Computed values

We ran r²SCAN on LaSn3 (P6_3/mmc) and found that its permittivity at 633 nm (ε1) is -12 and its permittivity at 633 nm (ε2) is 24. When Hf3Nb2Ga3 (P63/mcm) is calculated with r²SCAN, the permittivity at 633 nm (ε1) is 4.4 and the permittivity at 633 nm (ε2) is 26. We ran r²SCAN on Hf9InSn2 (P4/mmm) and found that its permittivity at 633 nm (ε1) is -8.1 and its permittivity at 633 nm (ε2) is 18. When Sr2IrPt3Ge4 (P-4m2) is calculated with r²SCAN, the permittivity at 633 nm (ε1) is -7.5 and the permittivity at 633 nm (ε2) is 17. We ran r²SCAN on Ti2Pt9Au (P4/mmm) and found that its permittivity at 633 nm (ε1) is -0.58 and its permittivity at 633 nm (ε2) is 37. When CaMgPt2Ge2 (P-3m1) is calculated with r²SCAN, the permittivity at 633 nm (ε1) is -4.1 and the permittivity at 633 nm (ε2) is 8.6. When TiMoS3 (P2_1/m) is calculated with r²SCAN, the permittivity at 633 nm (ε1) is 6.7 and the permittivity at 633 nm (ε2) is 9.0. We ran r²SCAN on Sc3FeZn2 (P4/mmm) and found that its permittivity at 633 nm (ε1) is 2.5 and its permittivity at 633 nm (ε2) is 11. When BaCd2SbP (P3m1) is calculated with r2SCAN+rVV10, the permittivity at 633 nm (ε1) is 20 and the permittivity at 633 nm (ε2) is 8.5. We ran r²SCAN on Ni3PtAl4 (P4/mmm) and found that its permittivity at 633 nm (ε1) is 0.15 and its permittivity at 633 nm (ε2) is 7.0. When RhPd2PtGa2 (Pmc2_1) is calculated with r²SCAN, the permittivity at 633 nm (ε1) is -8.5 and the permittivity at 633 nm (ε2) is 24. When Mg2InGa5 (Pbam) is calculated with r²SCAN, the permittivity at 633 nm (ε1) is -43 and the permittivity at 633 nm (ε2) is 17. When La2Pd4InGa (P-3m1) is calculated with r²SCAN, the permittivity at 633 nm (ε1) is -4.4 and the permittivity at 633 nm (ε2) is 8.3. We ran r2SCAN+rVV10 on LaYAsTe (R3m) and found that its permittivity at 633 nm (ε1) is 6.8 and its permittivity at 633 nm (ε2) is 2.0. We ran r²SCAN on Pd5AgZn4 (P4/mmm) and found that its permittivity at 633 nm (ε1) is -7.8 and its permittivity at 633 nm (ε2) is 13. We ran r²SCAN on Ti4In2CN (P-3m1) and found that its permittivity at 633 nm (ε1) is 3.2 and its permittivity at 633 nm (ε2) is 21. When La2Rh5B4 (Fmmm) is calculated with r²SCAN, the permittivity at 633 nm (ε1) is 3.3 and the permittivity at 633 nm (ε2) is 21. When Y2Au3Al4Sn (P-4m2) is calculated with r²SCAN, the permittivity at 633 nm (ε1) is 2.1 and the permittivity at 633 nm (ε2) is 21. We ran r²SCAN on LaAg4Sn (F-43m) and found that its permittivity at 633 nm (ε1) is -13 and its permittivity at 633 nm (ε2) is 31. We ran r²SCAN on VCoIrZn (F-43m) and found that its permittivity at 633 nm (ε1) is 26 and its permittivity at 633 nm (ε2) is 40. When Hf2Zn (I4/mmm) is calculated with r²SCAN, the permittivity at 633 nm (ε1) is 9.3 and the permittivity at 633 nm (ε2) is 21. When LaPt4Zn (Cmmm) is calculated with r²SCAN, the permittivity at 633 nm (ε1) is -0.85 and the permittivity at 633 nm (ε2) is 22. We ran r²SCAN on LaAu2Sn2 (P4/nmm) and found that its permittivity at 633 nm (ε1) is -2.0 and its permittivity at 633 nm (ε2) is 22. We ran r²SCAN on Y2Ir3Zn (R-3m) and found that its permittivity at 633 nm (ε1) is -0.32 and its permittivity at 633 nm (ε2) is 18. We ran r²SCAN on Mg4Rh2SnSi (P-6m2) and found that its permittivity at 633 nm (ε1) is -1.2 and its permittivity at 633 nm (ε2) is 16. When YMg11Rh (C2/m) is calculated with r²SCAN, the permittivity at 633 nm (ε1) is -11 and the permittivity at 633 nm (ε2) is 18. When Sr2Pd2Bi (C2/c) is calculated with r2SCAN+rVV10, the permittivity at 633 nm (ε1) is 2.3 and the permittivity at 633 nm (ε2) is 13. We ran r²SCAN on Ca2Ir2Ge2C (C2/m) and found that its permittivity at 633 nm (ε1) is 4.2 and its permittivity at 633 nm (ε2) is 13. When Ra2EuTeO6 (Fm-3m) is calculated with r²SCAN, the permittivity at 633 nm (ε1) is 3.8 and the permittivity at 633 nm (ε2) is 0.00. When MgZr3N (Cmcm) is calculated with r²SCAN, the permittivity at 633 nm (ε1) is -2.5 and the permittivity at 633 nm (ε2) is 22. We ran r²SCAN on ThRh2 (P6_3/mmc) and found that its permittivity at 633 nm (ε1) is 12 and its permittivity at 633 nm (ε2) is 31. When Sr2MgSn (Fm-3m) is calculated with r²SCAN, the permittivity at 633 nm (ε1) is 0.19 and the permittivity at 633 nm (ε2) is 17.